Simulation summary

crystal & symmetry & case & functional & result & measured \\
\hline
WTaSe$_{3}$S & Pm, #6 & under biaxial strain of +0.75% in the (001) plane & r2SCAN+D3(BJ) & lowest ω$_{opt}$(Γ) (< 0 if imaginary) 61.28 cm^-1 & - \\
Zr2P2TeSe & Imm2 & - & PET-OMat-S (machine-learned potential) & Hill shear modulus 52.76 GPa; VRH-averaged elastic modulus E 132.1 GPa; Poisson's ratio ν$_{H}$ in the Hill approximation 0.252; speed of sound (longitudinal, polycrystalline) 5.121 km s⁻¹; polycrystalline transverse sound velocity 2.951 km s⁻¹; Debye temperature from elastic wave velocities 355.9 K & - \\
L12 Ir$_{3}$Sc & Pm$\bar{3}$m, #221 & - & DFT (LDA) & electronic density of states near the Fermi level (within about 0.2 eV) 0.995 states/eV per atom; Fermi-surface average of v$_{F}$ 4.181 10⁵ m/s & - \\
L12 AuCu3 & Pm-3m & - & hybrid DFT (HSE06) & theoretical bandgap 0.00 eV & band gap = 0 eV (a metal, no gap) \\